First-principles data

Formula & Method & d(Re)_min at the bottom of the step [angstrom] & net Bader charge at the bottom of the step [e] & Absolute value of the Hirshfeld magnetic moment at the step's foot [Bohr magnetons] \\
\hline
lone Fe adatom at a square-microfaceted A step on Re(0001) & r²SCAN+rVV10 & 2.48 & 0.24 & 2.94 \\